First-principles data

HSE06 hybrid DFT predicts that ordered Ba₀.₂₅Sr₀.₇₅Si₂ (P-3m1) has a N(E) within ~0.4 eV of EF of 0.148 states/eV per atom.
r2SCAN meta-GGA predicts that Al substituting for Co in LaCo2 (Fd-3m) (1 in 16) (remark: doubtful) has a N(E) within ~0.4 eV of EF of 0.808 states/eV per atom, a DOS spin polarization near EF of -38.32 % and a total spin moment ms of the cell of 10.52 μ_B.
r2SCAN meta-GGA gives the neutral H interstitial in Ba₄Ga (I4/m) (25-atom cell) a N(E) within ~0.4 eV of EF of 0.930 states/eV per atom.
r2SCAN meta-GGA predicts that Zr₃AlS (Cmcm) has a N(E) within ~0.4 eV of EF of 0.637 states/eV per atom.
vdW-DF-cx+SOC predicts that Mg₄CoIr₃Sn₄ (I-42m) has a N(E) within ~0.4 eV of EF of 0.467 states/eV per atom.
DFT (PBEsol) predicts that Be on the Au site in L12 AuCu₃ (Pm-3m) (1 in 8) (remark: doubtful) has a N(E) within ~0.4 eV of EF of 0.310 states/eV per atom.
HSE06 hybrid DFT gives a neutral Pt-on-Ir antisite defect in ZrIr₂Pt (P4/mmm) (32-atom cell) a N(E) within ~0.4 eV of EF of 0.364 states/eV per atom.
r2SCAN meta-GGA predicts that Pb substituting for Ge in V6AlGe (Pm-3) (1 in 4) has a N(E) within ~0.4 eV of EF of 1.154 states/eV per atom, a DOS spin polarization near EF of -16.28 %, a total spin moment ms of the cell of 9.696 μ_B and a max. atomic spin moment ms of 0.454 μ_B.